Compound; Symmetry; Functional; Mean Ni Bader volume [Å^3]; Mean Ge Bader volume [Å^3]; Mean Si Bader volume [Å^3]
Ni8Ge2Si; C2/m; DFT (r2SCAN); 10.9; 12.6; 10.9